DFT results

Task: estimate the r2SCAN meta-GGA result for Al1 As3 In3 N1 (P3m1, #156) ((0001) plane strained biaxially by -1.2%).
Answer: volume 23.2 Å³/atom

Q: What does HSE06 hybrid DFT give for CdHg2Zn2S5 (R3m)?
A: The calculated band gap is 1.27 eV.

Q: What does AM05 give for IrRh2Pt12 (I4/m) (at 20 GPa)?
A: The calculated band gap is 0.00 eV.

Task: estimate the WC result for GaS (I4/mmm).
Answer: calculated band gap 0.00 eV
As measured, GaS (phase not stated) has a band gap of 2.5 eV (indirect, bulk).

Task: estimate the HSE06 hybrid DFT result for As3 B2 In4 N3 (P3m1, #156).
Answer: calculated band gap 0.00 eV

Task: estimate the DFT (PBEsol) result for Al1 Cu1 Ni2 (P4/mmm, #123).
Answer: lowest optical phonon at the zone centre (negative if imaginary) 185.5 cm⁻¹

Task: estimate the r2SCAN meta-GGA result for Nb1 O8 Ru3 (C2/m, #12) (at 10 gigapascals).
Answer: volume 10.5 Å³/atom

Q: What does HSE06 hybrid DFT give for Cd6 Hg1 S3 Te4 (R3m, #160)?
A: The calculated smallest direct gap is 0.497 eV.

Q: What does DFT (PBEsol) give for NiPd2Co (I4/mmm)?
A: The orbital moment of the most magnetic element is 0.108 μB, the shear modulus (Hill average) is 94.80 GPa, the Young's modulus (Hill average) is 247.5 GPa, the elastic constant C11 is 294.3 GPa, the elastic constant C12 is 164.4 GPa and the elastic constant C13 is 176.9 GPa.

Task: estimate the PBEsol+DMFT result for RuCl2F6 (R-3).
Answer: largest lasting moment of a d shell in the paramagnet 2.567 μB and largest instantaneous moment of a d shell 2.808 μB

Task: estimate the LDA (VWN) result for InSeS (C2/m).
Answer: calculated smallest direct gap 0.433 eV

Q: What does DFT (PBEsol) give for Fe2 Ta3 Zr2 (C2/m, #12) ((001) plane strained biaxially by -2.4%)?
A: The density of states within about 0.2 eV of the Fermi level is 0.804 states/eV per atom, the energy relative to the unstrained cell is 13.02 meV/atom and the mean in-plane stress, positive in tension is -5.499 GPa.